DFT results

Task: estimate the scalar-relativistic r2SCAN result for an isolated pair of neutral Ta and Pt atoms (lowest electronic state found, positive if the Pt end is positive).
Answer: electric dipole moment μ(r = 1 Å) -1.88 D, electric dipole moment μ(r = 1.1 Å) -2.02 D, electric dipole moment μ(r = 1.2 Å) -1.43 D, electric dipole moment μ(r = 1.3 Å) -1.62 D, electric dipole moment μ(r = 1.4 Å) -0.52 D and electric dipole moment μ(r = 1.5 Å) 0.11 D

Q: What does scalar-relativistic r2SCAN give for the B + Na system (two neutral atoms in free space) (lowest electronic state located, positive if the negative end points away from Na)?
A: The electric dipole moment μ(r = 0.6 Å) is -0.99 D, the electric dipole moment μ(r = 0.7 Å) is 5.19 D, the electric dipole moment μ(r = 0.8 Å) is 5.50 D, the electric dipole moment μ(r = 0.9 Å) is 5.61 D, the electric dipole moment μ(r = 1 Å) is 5.67 D and the electric dipole moment μ(r = 1.1 Å) is 5.71 D.

Task: estimate the ωB97M-V without VV10//ωB97X-D3(BJ) result for gaseous BBr3(py) (name: tribromo(pyridine)boron).
Answer: molecular dipole moment 8.69 D

Q: What does PBE0-D3(BJ) give for gaseous Sc(iPr-fmd)3 (iPr-fmd: N,N'-diisopropylformamidinato)?
A: The dipole moment μ is 0.00 D, the E_HOMO is -5.68 eV, the calculated HOMO-LUMO separation is 5.49 eV, the zero-point energy (ZPE) is 1704.1 kJ mol⁻¹, the S° at T = 298 K is 880 J/(mol K) and the harmonic vibrational frequency of the most intense IR band is 1641 1/cm.

Q: What does ωB97X-D3(BJ) give for gaseous SiH3N(C(CH3)(NCH3))(CH3)?
A: The molecular dipole moment is 3.19 D.

Q: What does scalar-relativistic r2SCAN give for an isolated pair of neutral He and Ta atoms (lowest electronic state found, positive if the Ta end is positive)?
A: The electric dipole moment μ(r = 0.8 Å) is 1.50 D, the electric dipole moment μ(r = 0.9 Å) is 1.28 D, the electric dipole moment μ(r = 1 Å) is 0.92 D, the electric dipole moment μ(r = 1.1 Å) is 0.52 D, the electric dipole moment μ(r = 1.2 Å) is 0.13 D and the electric dipole moment μ(r = 1.3 Å) is -0.24 D.

Q: What does ωB97X-D3(BJ) give for gaseous Hf(N(CH3)2)3(SiH3)?
A: The molecular dipole moment is 3.85 D.

Task: estimate the PBE0-D3(BJ) result for gaseous SiF3(OEt).
Answer: dipole moment μ 2.68 D, E_HOMO -9.20 eV, calculated HOMO-LUMO separation 8.88 eV, zero-point energy (ZPE) 212.3 kJ mol⁻¹, S° at T = 298 K 377 J/(mol K) and harmonic vibrational frequency of the most intense IR band 1176 1/cm

Task: estimate the PBE0-D3(BJ) result for gaseous PbCl (remark: spin-orbit coupling is treated only roughly).
Answer: dipole moment μ 3.51 D, E_HOMO -4.86 eV, calculated HOMO-LUMO separation 1.76 eV, zero-point energy (ZPE) 1.9 kJ mol⁻¹, S° at T = 298 K 261 J/(mol K) and harmonic vibrational frequency of the most intense IR band 312 1/cm

Task: estimate the ωB97M-V without VV10//ωB97X-D3(BJ) result for gaseous TiF2(OH)2 (name: difluorodihydroxotitanium).
Answer: molecular dipole moment 3.20 D

Task: estimate the PBE0-D3(BJ) result for gaseous In(hfac) (hfac: hexafluoroacetylacetonato).
Answer: dipole moment μ 2.22 D, E_HOMO -7.64 eV, calculated HOMO-LUMO separation 5.02 eV, zero-point energy (ZPE) 174.1 kJ mol⁻¹, S° at T = 298 K 491 J/(mol K) and harmonic vibrational frequency of the most intense IR band 1707 1/cm

Q: What does scalar-relativistic r2SCAN give for the He + Sc system (two neutral atoms in free space) (lowest electronic state located, positive if the negative end points away from Sc)?
A: The electric dipole moment μ(r = 1.2 Å) is 0.31 D, the electric dipole moment μ(r = 1.3 Å) is -0.22 D, the electric dipole moment μ(r = 1.4 Å) is -0.67 D, the electric dipole moment μ(r = 1.5 Å) is -1.04 D, the electric dipole moment μ(r = 1.6 Å) is -1.33 D and the electric dipole moment μ(r = 1.8 Å) is -1.66 D.

Task: estimate the rev-vdW-DF2 result for gaseous In(iPr-guan)(NMe2)2 (from the crystal with space group P21/c, 4 formula units per primitive cell, hypothetical packing copied from the Ga analogue).
Answer: molecular dipole moment 4.98 D and mean distance between bonded indium and nitrogen atoms 2.146 Å

Task: estimate the scalar-relativistic r2SCAN result for the Ir + Hg system (two neutral atoms in free space) (lowest electronic state located, positive if the negative end points away from Hg).
Answer: electric dipole moment μ(r = 1 Å) 0.39 D, electric dipole moment μ(r = 1.1 Å) -0.82 D, electric dipole moment μ(r = 1.2 Å) -1.17 D, electric dipole moment μ(r = 1.3 Å) -1.15 D, electric dipole moment μ(r = 1.4 Å) -0.35 D and electric dipole moment μ(r = 1.5 Å) 0.28 D

Task: estimate the PBE0-D3(BJ) result for gaseous CuCp(thf) (thf: tetrahydrofuran).
Answer: dipole moment μ 5.68 D, E_HOMO -5.15 eV, calculated HOMO-LUMO separation 4.67 eV, zero-point energy (ZPE) 529.6 kJ mol⁻¹, S° at T = 298 K 451 J/(mol K) and harmonic vibrational frequency of the most intense IR band 741 1/cm

Q: What does ωB97M-V without VV10//ωB97X-D3(BJ) give for gaseous BCl2(NMe3) (name: dichloro(trimethylamine)boron)?
A: The molecular dipole moment is 6.41 D.

Task: estimate the PBE0-D3(BJ) result for gaseous SbEt3.
Answer: dipole moment μ 0.92 D, E_HOMO -6.19 eV, calculated HOMO-LUMO separation 6.01 eV, zero-point energy (ZPE) 513.4 kJ mol⁻¹, S° at T = 298 K 438 J/(mol K) and harmonic vibrational frequency of the most intense IR band 3035 1/cm

Task: estimate the ωB97M-V without VV10//ωB97X-D3(BJ) result for gaseous Mg(SMe)2 (name: bis(methanethiolato)magnesium).
Answer: molecular dipole moment 1.48 D

Task: estimate the PBE0-D3(BJ) result for gaseous SiHMe3.
Answer: dipole moment μ 0.59 D, E_HOMO -8.54 eV, calculated HOMO-LUMO separation 8.36 eV, zero-point energy (ZPE) 311.5 kJ mol⁻¹, S° at T = 298 K 331 J/(mol K) and harmonic vibrational frequency of the most intense IR band 911 1/cm

Task: estimate the PBE0-D3(BJ) result for gaseous [GaH2(NEt2)]2.
Answer: dipole moment μ 0.01 D, E_HOMO -6.98 eV, calculated HOMO-LUMO separation 6.79 eV, zero-point energy (ZPE) 813.3 kJ mol⁻¹, S° at T = 298 K 550 J/(mol K) and harmonic vibrational frequency of the most intense IR band 706 1/cm

Q: What does PBE0-D3(BJ) give for gaseous CH3CH(CH3)CH2CH(CH3)CH3?
A: The permanent dipole moment is 0.12 D, the E_HOMO is -8.55 eV, the calculated HOMO/LUMO gap, ΔE(H-L) is 8.39 eV, the zero-point energy (ZPE) is 569.2 kJ mol⁻¹ and the standard-state entropy at 298 K is 384 J/(mol K).

Q: What does scalar-relativistic r2SCAN give for the Sr + Y system (two neutral atoms in free space) (lowest electronic state located, positive if the negative end points away from Y)?
A: The electric dipole moment μ(r = 1.3 Å) is -0.09 D, the electric dipole moment μ(r = 1.4 Å) is -0.17 D, the electric dipole moment μ(r = 1.5 Å) is -0.30 D, the electric dipole moment μ(r = 1.6 Å) is -0.51 D, the electric dipole moment μ(r = 1.8 Å) is -0.95 D and the electric dipole moment μ(r = 2 Å) is -1.34 D.

Task: estimate the ωB97M-V without VV10//ωB97X-D3(BJ) result for gaseous MoOBr (name: bromooxomolybdenum).
Answer: molecular dipole moment 1.65 D

Task: estimate the ωB97M-V without VV10//ωB97X-D3(BJ) result for gaseous Et2S2 (name: diethyl disulfide).
Answer: molecular dipole moment 2.02 D